Calculated properties

InGa2BSb4 (P3m1) by r²SCAN -> enthalpy of formation 0.09 eV atom⁻¹
Ti2HfMoC4 (P2/m) by optB86b-vdW -> enthalpy of formation -0.75 eV atom⁻¹
NaLaCo2F8 (I422) by PBE+U -> enthalpy of formation -3.13 eV atom⁻¹
HfSnCl8 (P2) by PBE (remark: doubtful: it includes the strain energy of another functional's geometry) -> enthalpy of formation -1.39 eV atom⁻¹
ScMgGe (P63/mmc) by r²SCAN -> enthalpy of formation -0.52 eV atom⁻¹
RhCo6 (Cmcm) by vdW-DF-cx (remark: doubtful: it includes the strain energy of another functional's geometry) -> enthalpy of formation 0.29 eV atom⁻¹
MgZnTe2 (P-4m2) by LDA -> enthalpy of formation -0.60 eV atom⁻¹
SrNiPt (Imma) by PBE -> enthalpy of formation -0.44 eV atom⁻¹
InAu2Sb3 (Imm2) by PBEsol (remark: doubtful: it includes the strain energy of another functional's geometry) -> enthalpy of formation 0.05 eV atom⁻¹
Fe2Pt3Ni3 (Cmmm) by revTPSS (remark: doubtful: it includes the strain energy of another functional's geometry) -> enthalpy of formation -0.16 eV atom⁻¹
IrRhCo2 (R-3m) by MACE-MPA-0 (machine-learned potential) -> enthalpy of formation 0.07 eV atom⁻¹
stishovite (SiO2) by LDA -> enthalpy of formation -3.18 eV atom⁻¹ [expt.: formation enthalpy -874.4 kJ/mol, or -3.0207 eV/atom (stishovite, 298 K)]
PdPtCo2O4 (C2/m) by r²SCAN (remark: doubtful: it includes the strain energy of another functional's geometry) -> enthalpy of formation -1.10 eV atom⁻¹
AgGaSeTe (Cm) by PET-MAD-S 1.6 (machine-learned potential) (remark: doubtful: it includes the strain energy of another functional's geometry) -> enthalpy of formation -0.11 eV atom⁻¹
CdFe2O4 (I41/amd) by PBEsol -> enthalpy of formation -1.18 eV atom⁻¹ [expt.: CdFe2O4 (Fd-3m): formation enthalpy -1065 kJ/mol, or -1.5769 eV/atom (298 K)]
La2YLuO6 (P3m1), P3m1 ordering, 30% unlike pairs by PBE -> enthalpy of formation -3.47 eV atom⁻¹
HfSnO4 (R-3m) by SevenNet-l3i5 (machine-learned potential) -> enthalpy of formation -2.42 eV atom⁻¹
Cr3Mn3Ir2 (P-6m2) by RPBE (remark: doubtful: it includes the strain energy of another functional's geometry) -> enthalpy of formation 0.04 eV atom⁻¹
BaSnO2S (P4/mmm) by PBEsol -> enthalpy of formation -1.69 eV atom⁻¹
TaNbWC3 (Imm2) by PBE -> enthalpy of formation -0.36 eV atom⁻¹
Sr3Ti2HfO9 (P4/mmm) by r²SCAN (remark: doubtful: it includes the strain energy of another functional's geometry) -> enthalpy of formation -3.54 eV atom⁻¹
RuNiAg2 (R3m) by PW91 (remark: doubtful: it includes the strain energy of another functional's geometry) -> enthalpy of formation 0.27 eV atom⁻¹
WMo3S8 (Imm2) by PET-OMat-S+D3(BJ) (machine-learned potential) -> enthalpy of formation -1.00 eV atom⁻¹
Mo2Se3Te (P3m1) by MACE-MPA-0 (machine-learned potential) (remark: doubtful: it includes the strain energy of another functional's geometry) -> enthalpy of formation -0.53 eV atom⁻¹